crystal; space group; case; theory; remark; result
BaNi2P3; P21/c; -; PET-OMat-S (machine-learned potential); -; formation energy from the elements -0.66 eV per atom
Sr6AgIn; C2/m; neutral Sr vacancy (13-fold site), 32-atom cell; HSE; -; near-Fermi-level density of states (DOS, window half-width ≈ 0.4 eV) 0.843 states/eV per atom
Ba2AgSi; R3m; (11-20) surface, 6.8 Å film; DFT-LDA; -; electron work function 2.02 eV
wolframite-type magnesium tungstate; -; substitutional cobalt on the magnesium site (CoMg), substituted fraction x = 1/8; GGA-PBEsol; -; substitution energy E_sub 4.82 eV
ThCuAsO; P4/nmm; (100) surface, 3.9 Å film; GGA-PBEsol; -; electron work function 3.84 eV
Y2I3; C2/m; Ti substituting for Y (9-fold site), 1 in 12; HSE06+D3(BJ); -; substitution energy E_sub 1.56 eV
LiAuC2; P-6m2; (11-20) surface, 5.6 Å film; GGA-PBEsol; -; conduction band minimum below the vacuum level 4.41 eV
RhBaO6I; P312, trigonal; neutral hydrogen interstitial (H(i)), cell size N_atoms = 27; HSE; doubtful; calculated widest gap in the density of states around E_F 1.478 eV
GaReSi; P4/nmm, tetragonal; substitutional zinc on the gallium site (ZnGa), substituted fraction x = 1/16; mBEEF; -; "calculated widest gap in the density of states around E_F 0.285 eV; calculated electronic gap between occupied and empty levels 0.000 eV"
ZnAuZr2; I4/mmm, tetragonal; -; optB88-vdW; -; near-Fermi-level density of states (DOS, window half-width ≈ 0.4 eV) 0.959 states/eV per atom
ScNaNbVO7; P1; -; r²SCAN; -; formation energy from the elements -2.97 eV per atom
tantalum diarsenide; C2/m, monoclinic; neutral tantalum antisite on the arsenic site (TaAs) (5-fold site), cell size N_atoms = 36; r²SCAN+D3(BJ)-ATM; -; calculated electronic gap between occupied and empty levels 0.000 eV
Y6C2PS3; C2/m, monoclinic; -; r²SCAN; -; near-Fermi-level density of states (DOS, window half-width ≈ 0.4 eV) 0.167 states/eV per atom
AuPdCa2; Fm-3m, cubic; (110) surface, 10.0 Å thick; HSE; doubtful: it includes the strain energy of another functional's geometry; γ_surf 0.63 J/m²
Ba3CaNi; R-3m; Cu substituting for Ni, 1 in 7; GGA-PBEsol; -; near-Fermi-level density of states (DOS, window half-width ≈ 0.4 eV) 0.919 states/eV per atom
GaY8Te4S3; R-3m, rhombohedral; -; vdW-DF2; -; near-Fermi-level density of states (DOS, window half-width ≈ 0.4 eV) 0.408 states/eV per atom
AuRbSeS2; C2/c, monoclinic; (100) surface, 12.1 Å thick; HSE; -; conduction band minimum below the vacuum level 2.92 eV
TiHfSe4; C2/m, monoclinic; nanosheet, 2-layer; optPBE-vdW; -; electron work function 5.55 eV
pyrochlore calcium pyrotantalate; -; substitutional silicon on the oxygen site (SiO) (next to 4 Ca), substituted fraction x = 1/28; SevenNet-0 (machine-learned potential); -; substitution energy E_sub 9.25 eV
In3Au; -; (100) slab, t ≈ 10 Å, outermost In atoms replaced with Sn; HISS+SOC; -; near-Fermi-level density of states (DOS, window half-width ≈ 0.2 eV) 0.390 states/eV per atom
layered perovskite Sr2RuO4; I4/mmm; Re substituting for Ru, 1 in 5; r²SCAN; doubtful: the cells may be in different spin or electronic states, so their differences needn't come from the stated change; substitution energy E_sub -2.90 eV
InY3Mg2; P4/mmm, tetragonal; (110) surface, 8.0 Å thick; r²SCAN; -; electron work function 3.75 eV
LiFrPo; P4/nmm, tetragonal; neutral vacancy on the francium sublattice (VFr), cell size N_atoms = 24; r²SCAN; -; "calculated widest gap in the density of states around E_F 1.856 eV; calculated electronic gap between occupied and empty levels 0.000 eV"
CuPdRhTi; Pmmm, orthorhombic; substitutional zirconium on the titanium site (ZrTi), substituted fraction x = 1/8; r²SCAN+SOC; doubtful: it includes the strain energy of another functional's geometry; substitution energy E_sub -0.21 eV